compound  space group  case  method  net magnetic moment [μB per atom]
Sc₃Co₂Ga  P4/mmm  spins antiparallel between neighbouring (100) planes  DFT-r2SCAN  0.00
Mn₄CoAl₅  P4/mmm  +1% (001) biaxial strain  DFT-PBEsol  0.88
HfVSe₄  P2₁/m  FM spin arrangement  MVS  0.18
HfTa₂Fe₃  P4/mmm  lattice fixed to that of NbTa₂Fe₃  TPSS  0.32
Cu₂FeAlO₄  P3̄m1  +3% (101̄0) biaxial strain  WC  0.13
Co₄CuIn₃  P4/mmm  -  DFT-r2SCAN  0.63
CsMnFeO6  P312  -  MS0  0.44
Fe₂TlSe₂  I4/mmm  -  DFT-PBEsol  1.11
Sc₂FeC₂  C2/m  -  DFT-r2SCAN  0.32
NiO  R3m  -  DFT-r2SCAN  1.00
ErLi2Au3  P4/mmm  on the lattice of LaLi2Au3  DFT-PBEsol  0.40
Zr₂FeAl₃  R3̄m  moments at tetrahedral angles  DFT-PBEsol  0.00